TS1 (aqueous Si–Ge cleavage by OH⁻, Si(GeH3)(OH)2-GeH3 cluster model of SiGe), 4 further explicit waters, etchant at 1 mol/L, associative path; at this point: Si-O forms by B3LYP-D4/C-PCM → distance between the central Si and the leaving Ge 2.424 Å, magnitude of the imaginary frequency ν‡ 156 1/cm, Si-O distance (forming bond) 2.443 Å, bond angle between the attacking and departing groups 176 deg
the second transition state in the aqueous cleavage of the Si-Ge bond of SiH(OH)2-GeH3 (a cluster model of SiGe) by OH⁻ with N(CH3)4⁺, 3 further explicit waters, etchant at 1 mol/L, its parts already together, associative path; at this point: Si-Ge breaks by B3LYP-D4/C-PCM → distance between the central Si and the leaving Ge 2.771 Å, magnitude of the imaginary frequency ν‡ 94 1/cm
the first transition state in the aqueous oxidation of the Si-Ge bond of Si(GeH3)2(OH)-GeH3 (a cluster model of SiGe) by peracetic acid with HF, 3 further explicit waters, etchant at 1 mol/L, its parts already together, multistep oxidation; at this point: Si-O forms and H transfer by B3LYP-D4/C-PCM → distance between the central Si and the leaving Ge 2.406 Å, magnitude of the imaginary frequency ν‡ 110 1/cm, Si-O distance (forming bond) 2.149 Å, bond angle between the attacking and departing groups 81 deg
first transition state in the aqueous oxidation of the Si-Ge bond of SiH2(OH)-GeH3 (a cluster model of SiGe) by H2O2 with NH3, 3 further explicit waters, etchant at 1 mol/L, its parts already together, multistep oxidation; at this point: Si-O forms and H transfer by B3LYP-D4/C-PCM → distance between the central Si and the leaving Ge 2.397 Å, magnitude of the imaginary frequency ν‡ 776 1/cm, Si-O distance (forming bond) 2.426 Å, bond angle between the attacking and departing groups 78 deg
transition state 2 for oxidative attack of aqueous HO2⁻ on the Si-Ge bond of the SiGe model cluster Si(GeH3)(OH)2-GeH3, 4 further explicit waters, etchant at 1 mol/L, multistep oxidation; at this point: Ge-O forms, Si-Ge breaks, O-O breaks and H transfer by B3LYP-D4/C-PCM → distance between the central Si and the leaving Ge 2.550 Å, magnitude of the imaginary frequency ν‡ 462 1/cm
second transition state for Si–Ge bond cleavage by aqueous F⁻ in the SiGe cluster model Si(GeH3)(OH)2-GeH3, 6 further explicit waters, etchant at 1 mol/L, associative path; at this point: Si-Ge breaks by B3LYP-D4/C-PCM → distance between the central Si and the leaving Ge 3.006 Å, magnitude of the imaginary frequency ν‡ 94 1/cm
SiGe model cluster Si(GeH3)(OH)2-GeH3 at the second intermediate of its silicon–germanium bond cleavage by HF in aqueous medium, 2 further explicit waters, etchant at 1 mol/L, associative path; at this point: with the bond broken and a new group on the center by B3LYP-D4/C-PCM → distance between the central Si and the leaving Ge 4.236 Å, Si-F bond length (entering group) 1.624 Å, entering group–reaction centre–leaving group bond angle 87 deg
intermediate in the aqueous oxidation of the Si-Ge bond of SiH(GeH3)2-GeH3 (a cluster model of SiGe) by H2O2 with F⁻, 3 further explicit waters, etchant at 1 mol/L, its parts already together, multistep oxidation; at this point: adduct by B3LYP-D4/C-PCM → distance between the central Si and the leaving Ge 2.406 Å, Si-O bond length (entering group) 1.911 Å, entering group–reaction centre–leaving group bond angle 86 deg
first intermediate in the cleavage of the Si–Ge bond of the SiGe cluster model SiH2(OH)-GeH3 by NH2O⁻ in water, 3 further explicit waters, etchant at 1 mol/L, associative path; at this point: adduct by B3LYP-D4/C-PCM → distance between the central Si and the leaving Ge 2.416 Å